Calculations on a Co-for-Ga substitution in Ga1 N1 (q = -1, spin state 2S = 3) with r2SCAN yield a Co off-site displacement Δr of 0.00 Å.